Crystal  System  Functional  Partial charge on Ge from IAO population analysis [e]  Average IAO charge per F ligand [e]
[GeF₃]− in water  trigonal-pyramidal coordination, total spin 0  ωB97M-V/SMD//B3LYP-D4 with no outer waters  0.96  -0.65